Computed values

crystal & system & theory & remark & result \\
\hline
solid scandium acetylacetonate (Sc(acac)3) & molecular crystal, space group Pbca, 8 formula units per primitive cell, hypothetical packing copied from the V analogue & rev-vdW-DF2 & this method missed its lab check on differences between like compounds; melting and decomposition are ignored; this method overstates metal-organics' vapor pressures, on average over tenfold; this functional's sublimation energies depend on the pseudopotentials & common logarithm of the equilibrium vapor pressure in Pa at 25 °C -4.4; common logarithm of the equilibrium vapor pressure in Pa at 75 °C -0.9; common logarithm of the equilibrium vapor pressure in Pa at 125 °C 1.7; common logarithm of the equilibrium vapor pressure in Pa at 175 °C 3.6 \\
solid Fe(C14H8F6) (C14H8F6 has SMILES FC1(F)C(F)(F)C(F)([c-]2cccc2)C1(F)[c-]1cccc1) & molecular crystal, space group P21/c, Z = 4 in the primitive cell & rev-vdW-DF2 & this method missed its lab check on differences between like compounds; melting and decomposition are ignored; this method overstates metal-organics' vapor pressures, on average over tenfold; this functional's sublimation energies depend on the pseudopotentials & common logarithm of the equilibrium vapor pressure in Pa at 25 °C -1.4; common logarithm of the equilibrium vapor pressure in Pa at 50 °C -0.1; common logarithm of the equilibrium vapor pressure in Pa at 100 °C 2.0; common logarithm of the equilibrium vapor pressure in Pa at 150 °C 3.6; temperature for a sublimation pressure of 1 Torr 376 K \\
solid SbBr3 & molecular crystal, space group Pnma, 4 formula units per primitive cell & r²SCAN+rVV10//rev-vdW-DF2 & the same calculation in rev-vdW-DF2 missed its lab check on differences between like compounds; melting and decomposition are ignored; the crystal's vibrations may need more k-points & common logarithm of the equilibrium vapor pressure in Pa at 25 °C 0.4; common logarithm of the equilibrium vapor pressure in Pa at 50 °C 1.5; common logarithm of the equilibrium vapor pressure in Pa at 100 °C 3.2; common logarithm of the equilibrium vapor pressure in Pa at 150 °C 4.4; temperature for a sublimation pressure of 1 Torr 340 K \\
solid Sc(C5HMe4)3 (C5HMe4 has SMILES Cc1c(C)c(C)[cH-]c1C) & molecular crystal, space group R-3, 2 formula units per primitive cell, hypothetical packing copied from the Lu analogue & r²SCAN+rVV10//rev-vdW-DF2 & the same calculation in rev-vdW-DF2 missed its lab check on differences between like compounds; melting and decomposition are ignored & common logarithm of the equilibrium vapor pressure in Pa at 25 °C -9.4; common logarithm of the equilibrium vapor pressure in Pa at 175 °C -0.4; common logarithm of the equilibrium vapor pressure in Pa at 225 °C 1.3; common logarithm of the equilibrium vapor pressure in Pa at 275 °C 2.8; temperature for a sublimation pressure of 1 Torr 525 K \\
solid Ru(C11H17)(C7H5F6) (C11H17 has SMILES CCc1c(C)c(C)[c-](C)c1C, C7H5F6 has SMILES C=C(C=C([CH2-])C(F)(F)F)C(F)(F)F) & molecular solid, space group P21, 2 formula units in the primitive cell & PBE0-D4//rev-vdW-DF2 & the same calculation in rev-vdW-DF2 missed its lab check on differences between like compounds; melting and decomposition are ignored; this method overstates metal-organics' vapor pressures, on average over tenfold & common logarithm of the equilibrium vapor pressure in Pa at 25 °C 1.4; common logarithm of the equilibrium vapor pressure in Pa at 75 °C 3.5; common logarithm of the equilibrium vapor pressure in Pa at 125 °C 5.0; common logarithm of the equilibrium vapor pressure in Pa at 175 °C 6.2; temperature for a sublimation pressure of 1 Torr 314 K \\
solid Cr(C6H6FN)(CO)3 (C6H6FN has SMILES Nc1ccc(F)cc1) & molecular crystal, space group Pnma, Z = 4 & r²SCAN-D4//rev-vdW-DF2 & the same calculation in rev-vdW-DF2 missed its lab check on differences between like compounds; melting and decomposition are ignored; this method overstates metal-organics' vapor pressures, on average over tenfold; a very soft mode may overstate the entropy and pressure & common logarithm of the equilibrium vapor pressure in Pa at 25 °C -4.3; common logarithm of the equilibrium vapor pressure in Pa at 100 °C -0.1; common logarithm of the equilibrium vapor pressure in Pa at 150 °C 1.9; common logarithm of the equilibrium vapor pressure in Pa at 200 °C 3.4; temperature for a sublimation pressure of 1 Torr 430 K \\
solid Fe(C5Me5)(C4H4N) (C4H4N has SMILES c1cc[n-]c1) & molecular crystal, space group P21/c, 4 formula units per primitive cell, an ordered model of a disordered crystal & r²SCAN+rVV10//rev-vdW-DF2 & the same calculation in rev-vdW-DF2 missed its lab check on differences between like compounds; melting and decomposition are ignored & common logarithm of the equilibrium vapor pressure in Pa at 25 °C -1.4; common logarithm of the equilibrium vapor pressure in Pa at 50 °C 0.0; common logarithm of the equilibrium vapor pressure in Pa at 100 °C 2.1; common logarithm of the equilibrium vapor pressure in Pa at 150 °C 3.7; temperature for a sublimation pressure of 1 Torr 374 K \\
solid Al(hmds)2(C7H13N)H (C7H13N has SMILES C1CN2CCC1CC2) & molecular solid, P-1, 2 f.u. per primitive cell, assumed isostructural with the gallium analogue & PBE0-D4//rev-vdW-DF2 & the same calculation in rev-vdW-DF2 missed its lab check on differences between like compounds; melting and decomposition are ignored; this method overstates metal-organics' vapor pressures, on average over tenfold & common logarithm of the equilibrium vapor pressure in Pa at 25 °C -4.7; common logarithm of the equilibrium vapor pressure in Pa at 200 °C 3.3; common logarithm of the equilibrium vapor pressure in Pa at 250 °C 4.5; common logarithm of the equilibrium vapor pressure in Pa at 300 °C 5.6; temperature for a sublimation pressure of 1 Torr 436 K \\